Computed values

At the PBE0-D3(BJ)//ωB97X-D3(BJ) level, gaseous RhH(CO)4 (name: tetracarbonylhydridorhodium) (remark: not checked against measurements) shows a VIE of 8.99 eV, a first adiabatic ionization energy of 8.12 eV, an adiabatic electron affinity EA_ad (anion undergoes rearrangement) of 0.77 eV and an E(neutral) − E(anion) at the rearranged anion geometry of 1.96 eV. According to ωB97M-V//ωB97X-D3(BJ), gaseous Hf(vinyl)Cl3 (name: trichloro(vinyl)hafnium) (remark: not checked against measurements) has a VIE of 10.50 eV, a first adiabatic ionization energy of 9.44 eV, an EA (vertical) of 0.59 eV, an AEA of 0.93 eV and a vertical detachment energy (VDE) of the anion of 1.78 eV. According to ωB97M-V//ωB97X-D3(BJ), gaseous VO(NH2) (name: amidooxovanadium) (remark: not checked against measurements; spin-contaminated) has a VIE of 8.06 eV. At the r2SCAN-D4//ωB97X-D3(BJ) level, gaseous SiCl2(OH)2 (name: dichlorodihydroxysilane) (remark: not checked against measurements) shows a VIE of 11.00 eV, a first adiabatic ionization energy of 10.74 eV, an AEA of 0.31 eV and a vertical detachment energy (VDE) of the anion of 2.83 eV. According to ωB97M-V//ωB97X-D3(BJ), gaseous Pt(CO)2 (name: dicarbonylplatinum) (remark: not checked against measurements) has a VIE of 8.68 eV, an EA (vertical) of 0.67 eV, an AEA of 0.83 eV and a vertical detachment energy (VDE) of the anion of 0.98 eV. At the B2GP-PLYP-D3(BJ)//ωB97X-D3(BJ) level, gaseous Ni(MeCp)F (name: fluoro(methylcyclopentadienyl)nickel) (remark: not checked against measurements) shows a VIE of 8.71 eV and a first adiabatic ionization energy of 8.45 eV. According to r2SCAN-D4//ωB97X-D3(BJ), gaseous TMDSO (name: 1,1,3,3-tetramethyldisiloxane) (remark: this method's mean absolute error is over its lab check's limit) has a VIE of 9.39 eV. At the CCSD(T)//ωB97X-D3(BJ) level, gaseous CCl2I (name: dichloroiodomethyl radical) (remark: not checked against measurements) shows a VIE of 8.05 eV, an EA (vertical) of 0.98 eV, an AEA of 2.23 eV and a vertical detachment energy (VDE) of the anion of 3.13 eV.